Simulation summary

| crystal | case | method | remark | adsorption energy before reaction (negative if bound) [eV] | reaction energy (from the separated reactants to the product) [eV] |
|---|---|---|---|---|---|
| Si(001)-(2×1):H surface with SB steps of the rebonded type, bare only at the reaction site | reaction SiH2Cl2(g) → SiH2Cl* + Cl* (dissociative adsorption) at the two atoms of the upper terrace's last dimer (bare Si and bare Si), in-plane supercell area 4.73 nm² | rev-vdW-DF2//r2SCAN+rVV10 | not checked against measurements | -0.32 | -2.15 |